When the conversion of NH$_2$OH and GeH$_2$(OH)(SiH$_3$) to GeH$_2$(OH)(ONH$_2$) and SiH$_4$ in an aqueous medium (un-ionized molecules at 1 M in pure water, without explicit solvation) is calculated with ωB97M-V/C-PCM//B3LYP-D4 (remark: checked against only a few measurements), the ΔG at 25 °C is -26.1 kJ/mol.